1. cubic Zn₂AgZr (space group Fm3̄m): DFT-r2SCAN optical reflectivity at a wavelength of 589 nm 46.91 %, index of refraction n for 589 nm light 2.807, extinction coefficient k at 589 nm 2.580, index of refraction n for 193 nm light 1.750, extinction coefficient k at 193 nm 2.285
2. monoclinic MoNb₂Ge₂Si₄ (space group C2), P = 6 GPa: rVV10 optical reflectivity at a wavelength of 589 nm 54.80 %, index of refraction n for 589 nm light 5.221, extinction coefficient k at 589 nm 2.739, index of refraction n for 193 nm light 1.817, extinction coefficient k at 193 nm 3.622
3. tetragonal Co₈WTiTa₂ (space group P4̄m2), P = 2 GPa: DFT-PBEsol optical reflectivity at a wavelength of 589 nm 62.84 %, index of refraction n for 589 nm light 2.755, extinction coefficient k at 589 nm 3.945, index of refraction n for 193 nm light 1.222, extinction coefficient k at 193 nm 2.526
4. tetragonal Al₄Co₃Pt (space group P4/mmm): DFT-PBEsol optical reflectivity at a wavelength of 589 nm 47.63 %, index of refraction n for 589 nm light 2.583, extinction coefficient k at 589 nm 2.625, index of refraction n for 193 nm light 2.163, extinction coefficient k at 193 nm 2.332